Computed values

compound & space group & case & theory & average outward displacement of the defect's nearest neighbors [Å] & maximum atomic displacement in the host lattice [Å] \\
\hline
C2 Si1 Ti1 & R3m, No. 160 & C$_\text{Ti}^{0}$, supercell of 64 atoms & PBEsol & -0.359 & 0.361 \\
B2 Ga4 P5 Sb1 & P3m1, No. 156 & P$_\text{B}^{0}$ (site 2 of 2), supercell of 36 atoms & PBE & 0.029 & 0.339 \\
layered Li2MnO3 & C2/m & neutral Mn-on-Li antisite (site 2 of 3), 36-atom cell & LDA & -0.055 & 0.093 \\
N5 Nb1 Ti4 & R-3m, No. 166 & Nb$_\text{Ti}^{0}$ (site 2 of 2), supercell of 40 atoms & PBEsol & 0.041 & 0.075 \\
C5 Ge1 Si4 Sn2 & P3m1, No. 156 & V$_\text{Sn}^{0}$ (site 2 of 2), supercell of 36 atoms & r2SCAN & 0.093 & 0.557 \\
In1 N5 Sc2 Y2 & R-3m, No. 166 & V$_\text{Sc}^{0}$, supercell of 30 atoms & r2SCAN & 0.177 & 0.187 \\
Ge1 O4 Ti1 & Cmmm, No. 65 & V$_\text{Ti}^{0}$, supercell of 24 atoms & PBEsol & 0.114 & 0.181 \\
Ge1 Mo1 Si1 & Pmn2$_{1}$, No. 31 & V$_\text{Ge}^{0}$ (10-fold site), supercell of 24 atoms & PBE & -0.004 & 0.075 \\
Nb3 P4 Ta1 & Pmm2, No. 25 & V$_\text{P}^{0}$ (site 2 of 4), supercell of 32 atoms & PBE & 0.007 & 0.058 \\
S1 Se1 Zn2 & P3m1, No. 156 & V$_\text{Se}^{0}$, (0001)-oriented, in-plane biaxial strain of -3%, supercell size 36 atoms & PBE & -0.262 & 0.600 \\
cobalt blue (CoAl$_{2}$O$_{4}$) & - & Al$_\text{Co}^{0}$, supercell of 56 atoms & r2SCAN & -0.151 & 0.151 \\
Si4 Ti1 Zr1 & Amm2, No. 38 & V$_\text{Ti}^{0}$, supercell of 30 atoms & PBEsol & -0.091 & 0.155 \\